DFT-r2SCAN run on V3MnGa2C2 (P-6m2) finished: formation energy = -0.51 eV/atom